First-principles data

Compound  Space group  Method  Magnetic moment per atom [μB per atom]
tetragonal CeHf$_7$O$_{16}$  P-42m  DFT (r2SCAN)  0.0
MgAl4SiP6  P21  DFT (r2SCAN)  0.0
monoclinic ordered CdSb$_{0.75}$As$_{0.25}$  P2$_1$  r²SCAN+rVV10  0.0
trigonal Ca$_3$Sb$_2$  P312  hybrid DFT (HSE06)  0.0